Computed values

Task: estimate the DFT-r2SCAN result for an In atom (bonded to 4 O; 3.01 Å from the defect) at an O vacancy holding one H (charge +1; as H on metal; the missing O was bonded to 3 In and 1 Zn; nearest metals In at 2.0 Å, Zn at 2.5 Å, In at 2.6 Å, In at 2.8 Å and In at 3.0 Å) in amorphous In-Zn-O with In:Zn = 5:1 (remark: such values missed their lab check, which had only other elements; a learned potential made the glass).
Answer: quadrupole coupling C_Q of ¹¹⁵In 289 MHz and field-gradient asymmetry η 0.37